First-principles data

Formula  Symmetry  Method  Result
CuCoCr₂Te₆  P3m1  r2SCAN+rVV10  calculated band gap 0.00 eV
ScIrS₃  R3̄m  r2SCAN+rVV10  net moment 0.00 μB/atom